At the ωB97M-V//PBE0-D3(BJ) level, the gas-phase reaction Si(OMe)3(OEt) → Si(OMe)3 + OEt (remark: not checked against measurements) shows a BDE at 298 K of 521.6 kJ/mol, a ΔG_rxn at 298 K and 1 bar of 462 kJ/mol, a ΔG_rxn at 500 K and 1 bar of 421 kJ/mol and a ΔG_rxn at 700 K and 1 bar of 379 kJ/mol. At the PBE0-D3(BJ) level, the gas-phase reaction ZnMe(CH2tBu) → ZnMe + CH2tBu (remark: the same calculation in ωB97M-V missed its lab check) shows a BDE at 298 K of 279.7 kJ/mol and a ΔS of reaction at T = 298 K and p = 1 bar of 169 J/(mol K). According to r²SCAN-D4//PBE0-D3(BJ), the gas-phase reaction Ti(NH2)4 → Ti(NH2)3 + NH2 (remark: not checked against measurements) has a BDE at 298 K of 357.3 kJ/mol. At the PBE0-D3(BJ) level, the gas-phase reaction SOCl2 → SOCl + Cl (remark: not checked against measurements) shows a BDE at 298 K of 215.8 kJ/mol and a ΔS of reaction at T = 298 K and p = 1 bar of 136 J/(mol K). According to ωB97M-V//PBE0-D3(BJ), the gas-phase reaction Ga(OtBu) → Ga + OtBu (remark: not checked against measurements) has a BDE at 298 K of 399.1 kJ/mol, a ΔG_rxn at 298 K and 1 bar of 365 kJ/mol, a ΔG_rxn at 500 K and 1 bar of 339 kJ/mol and a ΔG_rxn at 700 K and 1 bar of 312 kJ/mol. According to ωB97M(2)//PBE0-D3(BJ), the gas-phase reaction MoCl3 → MoCl2 + Cl has a BDE at 298 K of 386.7 kJ/mol. At the CCSD(T)//PBE0-D3(BJ) level, the gas-phase reaction SOCl2 → SCl2 + O (remark: not checked against measurements) shows a BDE at 298 K of 416.6 kJ/mol. According to ωB97M-V//PBE0-D3(BJ), the gas-phase reaction W(CO)3 → W(CO)2 + CO (remark: this method missed its lab check) has a BDE at 298 K of 245.5 kJ/mol, a ΔG_rxn at 298 K and 1 bar of 195 kJ/mol, a ΔG_rxn at 500 K and 1 bar of 159 kJ/mol and a ΔG_rxn at 700 K and 1 bar of 124 kJ/mol. According to r²SCAN-D4//PBE0-D3(BJ), the gas-phase reaction Mn(iPr-fmd)2 → Mn(iPr-fmd) + iPr-fmd (iPr-fmd: N,N'-diisopropylformamidinato) (remark: not checked against measurements) has a BDE at 298 K of 371.5 kJ/mol. At the r²SCAN-D4//PBE0-D3(BJ) level, the gas-phase reaction ZrCl3(StBu) → ZrCl3 + StBu (remark: not checked against measurements) shows a BDE at 298 K of 350.4 kJ/mol. According to ωB97M-V//PBE0-D3(BJ), the gas-phase reaction SnMe3(iBu) → SnMe3 + iBu has a BDE at 298 K of 281.2 kJ/mol, a ΔG_rxn at 298 K and 1 bar of 226 kJ/mol, a ΔG_rxn at 500 K and 1 bar of 186 kJ/mol and a ΔG_rxn at 700 K and 1 bar of 146 kJ/mol. According to PBE0-D3(BJ), the gas-phase reaction Si(CH2tBu)(OMe)3 → Si(OMe)3 + CH2tBu has a BDE at 298 K of 376.4 kJ/mol and a ΔS of reaction at T = 298 K and p = 1 bar of 210 J/(mol K). At the ωB97M-V//PBE0-D3(BJ) in PySCF level, the gas-phase reaction Ni(allyl)(hfac) → Ni(hfac) + allyl (hfac: hexafluoroacetylacetonato) (remark: not checked against measurements; unsure, as CCSD(T) disagrees) shows a BDE at 298 K of 224.6 kJ/mol. At the PBE0-D3(BJ) level, the gas-phase reaction Si(CH2SiMe3)F3 → SiF3 + CH2SiMe3 shows a BDE at 298 K of 417.3 kJ/mol and a ΔS of reaction at T = 298 K and p = 1 bar of 193 J/(mol K). At the PBE0-D3(BJ) level, the gas-phase reaction Pt(C5Me5)Me3 → PtMe3 + C5Me5 (remark: not checked against measurements) shows a BDE at 298 K of 297.5 kJ/mol and a ΔS of reaction at T = 298 K and p = 1 bar of 228 J/(mol K). According to CCSD(T)//PBE0-D3(BJ), the gas-phase reaction SiMe3(OPh) → SiMe3 + OPh (remark: not checked against measurements) has a BDE at 298 K of 425.5 kJ/mol.